Simulation summary

* Cl on O's site in amorphous In-Ga-Zn oxide (In:Ga:Zn = 4:2:3), at an O site originally bonded to In at 2.07 Å, In at 2.10 Å, In at 2.17 Å: HISS (remark: a learned potential made the glass; not checked against measurements; one site in one model) Fermi level, counted upwards from the conduction band minimum, at which the ion takes two electrons and parts into a neutral O vacancy and a distant ion (charge +1) 0.41 eV
* F-for-O substitution in amorphous Ga-Zn oxide with 1 Ga to every 1 Zn, 3-fold O site, pre-defect distances 1.84/1.86 Å to Ga and 1.94 Å to Zn: HISS (remark: a learned potential made the glass; not checked against measurements; one site in one model) Fermi level, counted upwards from the conduction band minimum, at which the ion takes two electrons and parts into a neutral O vacancy and a distant ion (charge +1) -0.21 eV
* chlorine-on-oxygen substitutional defect in InGaZnO4 (amorphous), 3-fold O site, pre-defect distances 1.89/1.89 Å to Ga and 2.20 Å to In: r2SCAN (remark: a learned potential made the glass; not checked against measurements; one site in one model) Fermi level, counted upwards from the conduction band minimum, at which the ion takes two electrons and parts into a neutral O vacancy and a distant ion (charge +1) 0.37 eV
* substitutional fluorine impurity (F_O) in amorphous In-Ga-Zn-O of composition In:Ga:Zn = 3:1:2, site: O, original bonds: O–In 2.03 Å, O–In 2.05 Å, O–In 2.08 Å: HISS (remark: a learned potential made the glass; not checked against measurements; one site in one model) Fermi level, counted upwards from the conduction band minimum, at which the ion takes two electrons and parts into a neutral O vacancy and a distant ion (charge +1) -0.03 eV